At the PW6B95-D3(BJ)//ωB97X-D3(BJ) level, the reactant complex of the gas-phase abstraction Ir(acac)3 + CH3 → Ir(CH3C(O)CHC(CH2)O)(acac)2 + CH4 (doublet; acac: acetylacetonate) (remark: not checked against measurements) shows an enthalpy at 298 K relative to the separated reactants of -7.7 kJ/mol. At the r2SCAN-D4//ωB97X-D3(BJ) level, the product complex of the gas-phase ligand exchange YCl3 + AlI3 → YCl2I + AlClI2 (singlet) (remark: not checked against measurements) shows an enthalpy at 298 K relative to the separated reactants of -158.1 kJ/mol. According to PW6B95-D3(BJ)//ωB97X-D3(BJ), the product complex of the gas-phase abstraction Rh(cod)Cp + F → Rh(cyclo[CH2CH2CHCHCH2CHCHCH])Cp + HF (doublet; cod: 1,5-cyclooctadiene) (remark: not checked against measurements) has an enthalpy at 298 K relative to the separated reactants of -230.8 kJ/mol. According to ωB97M-V//ωB97X-D3(BJ), the reactant complex of the gas-phase abstraction Co(acac)2 + OH → Co(CH3C(O)CHC(CH2)O)(acac) + H2O (quintet; acac: acetylacetonate) (remark: not checked against measurements) has an enthalpy at 298 K relative to the separated reactants of -60.7 kJ/mol. According to PW6B95-D3(BJ)//ωB97X-D3(BJ), the association complex formed by Ta(CH₃)₃Cl₂ and AlCl₃ in the gas phase before they exchange ligands to yield Ta(CH₃)₂Cl₃ and Al(CH₃)Cl₂ (spin singlet) (remark: not checked against measurements) has an enthalpy at 298 K relative to the separated reactants of -77.9 kJ/mol. According to PBE0-D3(BJ)//ωB97X-D3(BJ), the reactant complex of the gas-phase protolysis Cu(iPr-amd) + CH3CH(CH3)OH → Cu(CH3CH(CH3)O) + HiPr-amd (singlet; HiPr-amd: N,N'-diisopropylacetamidine, iPr-amd: N,N'-diisopropylacetamidinate) (remark: not checked against measurements) has an enthalpy at 298 K relative to the separated reactants of -96.8 kJ/mol. According to r2SCAN-D4//ωB97X-D3(BJ), the prereaction complex for gas-phase formation of Ru(NH₂)₂F₃ and HF from Ru(NH₂)F₄ and NH₃ by protonolysis (S = 1/2) (remark: not checked against measurements) has an enthalpy at 298 K relative to the separated reactants of -125.9 kJ/mol. At the PW6B95-D3(BJ)//ωB97X-D3(BJ) level, the product complex for the gas-phase ligand-exchange reaction Pt(CH₃)F₅ + Al(CH₃)₃ → Pt(CH₃)₂F₄ + Al(CH₃)₂F (total spin 1) (remark: not checked against measurements; a species has a lower, rearranged form; strong spin-orbit coupling is left out; a species is a high-lying triplet, not what would really form) shows an enthalpy at 298 K relative to the separated reactants of -623.3 kJ/mol.